Task: estimate the BLYP+D3(BJ) result for Bi3Sr4Li4Sb (space group I4mm) (+1.5% uniaxial strain parallel to [100]).
Answer: mean electron effective mass 0.50 m_e

Task: estimate the HSE12s result for C10H24Cu2N4O8 (space group P-1) (remark: not the ground state; doubtful).
Answer: mean electron effective mass 4.22 m_e

Task: estimate the DFT-HSE06 result for GaAl3Cd2Te8 (space group C2).
Answer: mean electron effective mass 0.19 m_e

Task: estimate the optB86b-vdW result for C8H32N4O16P4 (space group I-4) (at 4 GPa).
Answer: mean electron effective mass 1.22 m_e

Task: estimate the DFT-HSE06 result for KMg4As3 (space group R-3m) (on the lattice of KMg4Sb3).
Answer: mean electron effective mass 0.12 m_e

Task: estimate the DFT-r2SCAN result for SnCd2Se3S (space group Cm) (+3.6% uniaxial strain parallel to [001]).
Answer: mean electron effective mass 0.19 m_e

Task: estimate the r²SCAN+rVV10 result for CoI3 (space group C2/m) (+1.6% uniaxial strain along [010], other dimensions held) (remark: doubtful).
Answer: mean electron effective mass 1.22 m_e

Task: estimate the DFT-PBEsol result for HfMnCu2S4 (space group Fmm2).
Answer: mean electron effective mass 0.87 m_e

Task: estimate the DFT-r2SCAN result for NaAlW2O8 (space group P-3m1) (remark: doubtful).
Answer: mean electron effective mass 2.57 m_e

Q: What does r²SCAN+rVV10 give for dibromogermane (space group C2/m) (with the lattice vectors of GeH2Cl2)?
A: The mean electron effective mass is 0.39 m_e.

Q: What does LAK give for BiBa2KO5 (space group Immm) (-1.5% isotropic strain within the (010) plane)?
A: The mean electron effective mass is 0.74 m_e.

Q: What does SCAN+rVV10 give for C10H6Cl2N2S2 (space group P-1)?
A: The mean electron effective mass is 0.94 m_e.